MnAu5Cu6 [Immm], (001) surface, 5.9 Å film; HSE06; electronic density of states near the Fermi level (within about 0.2 eV): 0.305 states/eV per atom; largest atomic spin magnetic moment: 4.411 Bohr magnetons
AlGePt₄Sc₂ [Amm2]; MACE-MPA-0 (machine-learned potential); cell volume per atom: 16.8 A^3/atom